1. 4H-SiC (P6_3mc), Al–Al complex (Al_Si–Al_Si), 4H polytype, charge -1, spin 1/2, on the hexagonal site of Si and the hexagonal site of Si, about Cs symmetry, nucleus: Si with 4 C at 1.83 to 1.90 Å, 1.83 Å from the atom with the most spin, mean of 2 alike: hybrid DFT (HSE06) (remark: the isotropic part lacks core polarization) isotropic ²⁹Si hyperfine coupling a 19.7 MHz, axial ²⁹Si hyperfine coupling b (A∥ = a + 2b) -0.21 MHz